GaAlP2 [Cm], +2% biaxial strain in the (010) plane | GFN1-xTB (tight binding) | energy relative to the unstrained cell 7.601 meV/atom | mean in-plane stress, positive in tension 2.729 GPa
WTaN2 [Cm, #8] | DFT-PBEsol | volume 12.2 Å³/atom
Ni2PtCo3Fe2 [Pmmm, #47] | DFT-PBEsol | lattice constant a 3.584 Å | lattice constant b 3.598 Å | lattice constant c 6.993 Å | density 11.07 g/cm³ | mean distance to the nearest neighbour 2.469 Å | shortest distance from Ni to its first shell of neighbours 2.460 Å
AlCsS2 [Fd-3m, #227] | DFT-PBEsol | volume 32.3 Å³/atom
Pt5AgCu3Al3 [P2/m] | RPBE | theoretical band gap 0.00 eV
TiLaO3 [P3m1, #156], on the lattice of LaLuO3 | revPBE | density of states within about 0.2 eV of the Fermi level 0.581 states/eV per atom | spin polarisation near the Fermi level 97.81 % | largest spin moment on one atom 0.784 μB; vs experiment: unstrained TiLaO3 (orthorhombic, Pnma): ordered moment 0.45 μB (for Ti, 10 K)
Sn2S3Se [P3m1, #156], +3% biaxial strain in the (11-20) plane | PBE0@PBE | theoretical smallest direct gap 2.418 eV
paraelectric hexagonal MnYO3, -1% biaxial strain in the (10-10) plane | DFT-PBE | net moment 0.80 μB/atom; vs experiment: MnYO3 (hexagonal, P63cm): saturation moment per atom 0.04 μB (in a saturating field, average per Mn over oxygen-deficient strained film on Al2O3 with coexisting ferromagnetic and antiferromagnetic regions, SQUID magnetometry)
Zn2AgCa [Fm-3m, #225] | DFT-PBE (remark: without LO-TO splitting) | top optical phonon 246 cm-1
MgAl2O4 [Imma] | HSE06@PBE | theoretical band gap 6.58 eV
PbCd2Se3 [I-4m2, #119] | DFT-PBEsol | density 5.874 g/cm³ | mean distance to the nearest neighbour 2.696 Å | lattice constant a 4.421 Å | lattice constant c 19.35 Å | mean distance from the Pb site to its 4 nearest neighbours 2.921 Å
HfOTe [P3m1, #156] | rev-vdW-DF2 | volume 19.7 Å³/atom
Ti2La2O5Se [P4/mmm, #123] | SevenNet-l3i5 (machine-learned potential) | volume 14.7 Å³/atom
Sn3GeSi2 [P3m1, #156] | GFN1-xTB (tight binding) | bulk modulus 68 GPa
PtHfS4, nanosheet, +0.5% biaxial strain in its plane | DFT-PBEsol | ionization energy 6.05 eV
AsSbSeTe2 [P21/m, #11] | SCAN (remark: doubtful: it includes the strain energy of another functional's geometry) | energy of formation -0.09 eV/atom